compound & symmetry & method & remark & mean electron mass [m_e] \\
\hline
orthorhombic HfSi$_{2}$GeO$_{8}$ & Cmmm, No. 65 & WC & - & 0.43 \\
trigonal KIrTe$_{2}$ & P-3m1, No. 164 & r2SCAN+D3(BJ)-ATM & - & 0.31 \\
triclinic Mg$_{3}$Zn$_{3}$S$_{2}$Te$_{4}$ & P1, No. 1 & LDA & - & 0.14 \\
Cs2AgIrCl6 & Fm-3m, cubic & r²SCAN & - & 0.41 \\
RbLi2SbBr6 & R-3, rhombohedral & GGA-PBEsol & - & 0.72 \\
rhombohedral CsBiTe$_{2}$ & R3m, No. 160 & GGA-PBEsol & - & 0.14 \\
orthorhombic MgCaZn$_{3}$Se$_{5}$ & Imm2, No. 44 & r²SCAN & - & 0.18 \\
hexagonal La$_{2}$LuScO$_{6}$ & P-6m2, No. 187 & GGA-PBEsol & - & 0.51 \\
orthorhombic LuTaN$_{2}$O & Ima2, No. 46 & r2SCAN-L & - & 0.44 \\
monoclinic Cd$_{2}$Sn$_{2}$P$_{3}$Sb & C2, No. 5 & HSE & - & 0.06 \\
tetragonal ScTaO$_{4}$ & I4$_{1}$md, No. 109 & GGA-PBEsol & - & 0.88 \\
cubic K$_{2}$SrCdCl$_{6}$ & Fm-3m, No. 225 & AK13 & - & 0.74 \\
monoclinic LiCu$_{2}$VSeS$_{3}$ & Cm, No. 8 & mBJ & doubtful & 3.99 \\
monoclinic Co$_{2}$SbAsO$_{2}$ & P2$_{1}$, No. 4 & r²SCAN & - & 1.02 \\
monoclinic Ca$_{3}$MgPBiI$_{2}$ & Pm, No. 6 & r²SCAN & - & 0.44 \\
RbCsMgCl4 & I4mm & OFR2 & - & 0.41 \\
rhombohedral CaYAsS & R3m, No. 160 & HLE16 & - & 0.43 \\
orthorhombic CdHg$_{2}$Se$_{2}$Te & Imm2, No. 44 & HSE & doubtful: the gap is so narrow that the bands may be inverted & 0.03 \\
tetragonal ordered Ga$_{0.8}$Al$_{0.2}$As & I-4, No. 82 & GGA-PBEsol & - & 0.04 \\
rhombohedral ordered AlAs$_{0.4}$P$_{0.6}$ & R3m, No. 160 & GGA-PBEsol & - & 0.32 \\
SnHfO3 & P21/m & GGA-PBEsol & - & 1.05 \\
orthorhombic In$_{2}$Ga$_{3}$AsP$_{4}$ & Imm2, No. 44 & GGA-PBEsol & - & 0.07 \\
orthorhombic ZrSi$_{2}$C$_{3}$ & Imm2, No. 44 & r²SCAN & - & 0.34 \\
Sr2Al2Si2P3N3 & P1 & BLYP & - & 0.52 \\
tetragonal K$_{6}$Au$_{4}$BrCl & I4/mmm, No. 139 & r²SCAN & - & 0.31 \\
monoclinic Cu$_{4}$Zn$_{2}$Si$_{2}$SeS$_{7}$ & Pm, No. 6 & r2SCAN+rVV10+SOC & - & 0.24 \\
monoclinic Mg$_{3}$VO$_{4}$ & P2/c, No. 13 & r²SCAN & - & 0.38 \\
tetragonal CsRbCa$_{2}$AsSb & P4mm, No. 99 & MGGAC & doubtful & 0.76 \\
tetragonal CsAgMgTe$_{2}$ & I-4m2, No. 119 & mBEEF & - & 0.22 \\
monoclinic Rb$_{2}$ZrCl$_{2}$I$_{4}$ & C2/m, No. 12 & r2SCAN+D3(BJ)-ATM+SOC & doubtful & 1.67 \\
Li2Tl2SSe3 & C2 & r2SCAN+D4 & - & 0.23 \\
tetragonal La$_{2}$SiO$_{5}$ & I4$_{1}$/amd, No. 141 & GGA-PBEsol & - & 0.68 \\